In4AlPAs4 (space group I-4m2), (100) surface, 8.4 Å film by DFT-HSE06 => conduction band minimum below the vacuum level 3.74 eV
Na2LiPSe4 (space group I-4), (100) surface, 14.2 Å film by DFT-r2SCAN => conduction band minimum below the vacuum level 3.93 eV
MgScGa, (110) film, about 9 Å thick by BEEF-vdW => conduction band minimum below the vacuum level 3.90 eV
Cs2I4Mg(100) surface (space group I4/mmm), 14.5 Å film by DFT-r2SCAN => conduction band minimum below the vacuum level 2.43 eV
As5Ga6P(100) surface (space group C2), 11.9 Å film by DFT-PBEsol => conduction band minimum below the vacuum level 4.12 eV
BaSe3Si(001) surface (space group C2/m), 16.0 Å film by DFT-PBEsol => conduction band minimum below the vacuum level 2.74 eV
CuSe2Y(11-20) surface (space group P3m1), 6.1 Å film by N12-SX => conduction band minimum below the vacuum level 3.03 eV
Ga4N2PAs (space group Cm), (010) surface, 8.8 Å film by DFT-HSE06 => conduction band minimum below the vacuum level 4.23 eV
TiP2O6F2 (space group P-3m1), sheet, 2 layers by mTASK => conduction band minimum below the vacuum level 4.47 eV
F6NiPd(11-20) surface (space group R-3), 4.9 Å film by PBEsol+U => conduction band minimum below the vacuum level 7.13 eV
BaFeIO6(11-20) surface (space group P312), 5.2 Å film by DFT-PBEsol (remark: not the ground state; doubtful) => conduction band minimum below the vacuum level 4.72 eV
BiCaLi(100) surface (space group Pnma), 7.7 Å film by r2SCAN+D3(BJ)-ATM => conduction band minimum below the vacuum level 2.86 eV